Calculated properties

With HSE06, we obtain for B on Si's site next to N on O's site in Si2N2O (space group Cmc21) (charge -1, spin 1/2, about C1 symmetry, nucleus: N with 1 B at 1.60 Å and 2 Si at 1.71 Å, 2.52 Å from the atom with the most spin) a principal ¹⁴N hyperfine value (smallest in size) of 3.33 MHz, a principal ¹⁴N hyperfine value (middle in size) of 3.52 MHz, a principal ¹⁴N hyperfine value (largest in size) of 9.81 MHz and a core-polarization part of the isotropic ¹⁴N hyperfine coupling of -1.90 MHz. Calculations on calcium substituting for aluminum complexed with a vacancy on the nitrogen sublattice in wurtzite aluminum nitride (charge -1, spin 1/2, about C1 symmetry, nucleus: N with 4 Al at 1.86 to 1.91 Å, 4.91 Å from the atom with the most spin) with HSE06 yield a principal ¹⁴N hyperfine value (smallest in size) of 20.2 MHz, a principal ¹⁴N hyperfine value (middle in size) of 20.5 MHz, a principal ¹⁴N hyperfine value (largest in size) of 27.2 MHz and a core-polarization part of the isotropic ¹⁴N hyperfine coupling of -1.82 MHz. Calculations on beryllium substituting for boron complexed with beryllium substituting for boron in boron nitride (space group F-43m) (charge -1, spin 1/2, about C2v symmetry, nucleus: N with 4 B at 1.56 to 1.58 Å, 5.11 Å from the atom with the most spin, mean of 2 alike) with HSE06 yield a principal ¹⁴N hyperfine value (smallest in size) of 0.54 MHz, a principal ¹⁴N hyperfine value (middle in size) of 0.56 MHz, a principal ¹⁴N hyperfine value (largest in size) of 3.96 MHz and a core-polarization part of the isotropic ¹⁴N hyperfine coupling of -1.08 MHz. Calculations on cadmium substituting for gallium complexed with phosphorus substituting for nitrogen in α-gallium(III) nitride (charge 0, spin 1/2, about Cs symmetry, nucleus: N with 3 Ga at 1.90 to 1.92 Å and 1 Cd at 2.13 Å, 3.46 Å from the atom with the most spin, mean of 3 alike) with HSE06 yield a principal ¹⁴N hyperfine value (smallest in size) of 0.80 MHz, a principal ¹⁴N hyperfine value (middle in size) of 0.86 MHz, a principal ¹⁴N hyperfine value (largest in size) of 12.3 MHz and a core-polarization part of the isotropic ¹⁴N hyperfine coupling of -3.77 MHz.